Computed values

PW6B95-D3(BJ)//ωB97X-D3(BJ) gives gas-phase SiH2Cl2 activation by Ru(dmbd)(CO)2 to form the oxidative addition product Ru(SiH2Cl)(dmbd)Cl(CO)2 (dmbd: 2,3-dimethylbutadiene) (remark: the same calculation in ωB97M-V missed its lab check on transition metals' reaction enthalpies) a reaction enthalpy at 298 K of -67.7 kJ/mol.
CCSD(T)//ωB97X-D3(BJ) predicts that the ligand redistribution WH(O)2Cl(g) + BH3(g) → WH2(O)2(g) + BH2Cl(g) (remark: not checked against measurements) has a reaction enthalpy at 298 K of 56.4 kJ/mol.
PW6B95-D3(BJ)//ωB97X-D3(BJ) gives the gas-phase oxidative addition Cu(hfac) + HCl → CuH(hfac)Cl (hfac: hexafluoroacetylacetonate) (remark: the same calculation in ωB97M-V missed its lab check on transition metals' reaction enthalpies; a species has a lower, rearranged form; a species is a high-lying triplet, not what would really form) a reaction enthalpy at 298 K of 151.7 kJ/mol.
ωB97M-V//ωB97X-D3(BJ) gives the gas-phase insertion reaction of GeH2 with ScCl3 giving Sc(GeH2Cl)Cl2 (remark: this method missed its lab check on transition metals' reaction enthalpies; the bond is only partly broken in the product) a reaction enthalpy at 298 K of -132.7 kJ/mol, a Gibbs energy of reaction at 100 °C and 1 bar of -76.8 kJ/mol, a Gibbs energy of reaction at 200 °C and 1 bar of -61.4 kJ/mol, a Gibbs energy of reaction at 300 °C and 1 bar of -46.2 kJ/mol and a Gibbs energy of reaction at 400 °C and 1 bar of -31.1 kJ/mol.
PBE0-D3(BJ)//ωB97X-D3(BJ) gives the reaction of TiH3F with H2 to form TiH4 and HF in the gas phase (remark: the same calculation in ωB97M-V missed its lab check on transition metals' reaction enthalpies) a reaction enthalpy at 298 K of 231.5 kJ/mol.
PBE0-D3(BJ)//ωB97X-D3(BJ) gives the gas-phase insertion reaction of SiCl2 with SiH(CH3)3 giving CH3Si(CH3)2SiHCl2 a reaction enthalpy at 298 K of -160.3 kJ/mol.
ωB97M-V//ωB97X-D3(BJ) gives the gas-phase protolysis NbF5 + CH3CH2OH → Nb(CH3CH2O)F4 + HF (remark: this method missed its lab check on transition metals' reaction enthalpies) a reaction enthalpy at 298 K of 0.6 kJ/mol, a Gibbs energy of reaction at 100 °C and 1 bar of 4.3 kJ/mol, a Gibbs energy of reaction at 200 °C and 1 bar of 6.0 kJ/mol, a Gibbs energy of reaction at 300 °C and 1 bar of 7.7 kJ/mol and a Gibbs energy of reaction at 400 °C and 1 bar of 9.4 kJ/mol.
r2SCAN-D4//ωB97X-D3(BJ) predicts that the reaction of In(CH3O)2F with CH3OH to form In(CH3O)3 and HF in the gas phase has a reaction enthalpy at 298 K of 39.2 kJ/mol.
PW6B95-D3(BJ)//ωB97X-D3(BJ) predicts that the reaction of Ta(CH3)Cl2F2 with HF to form TaCl2F3 and CH4 in the gas phase (remark: the same calculation in ωB97M-V missed its lab check on transition metals' reaction enthalpies) has a reaction enthalpy at 298 K of -162.5 kJ/mol.
PW6B95-D3(BJ)//ωB97X-D3(BJ) gives the gas-phase protolysis Ti(NH2)Br3 + NH3 → Ti(NH2)2Br2 + HBr (remark: the same calculation in ωB97M-V missed its lab check on transition metals' reaction enthalpies) a reaction enthalpy at 298 K of 70.7 kJ/mol.
PW6B95-D3(BJ)//ωB97X-D3(BJ) predicts that the gas-phase protolysis ScCp2Cl + HI → ScCp2I + HCl (remark: the same calculation in ωB97M-V missed its lab check on transition metals' reaction enthalpies) has a reaction enthalpy at 298 K of -0.3 kJ/mol.
PBE0-D3(BJ)//ωB97X-D3(BJ) predicts that the reaction of TaBr5 with CH3CH2OH to form Ta(CH3CH2O)Br4 and HBr in the gas phase (remark: the same calculation in ωB97M-V missed its lab check on transition metals' reaction enthalpies) has a reaction enthalpy at 298 K of -38.3 kJ/mol.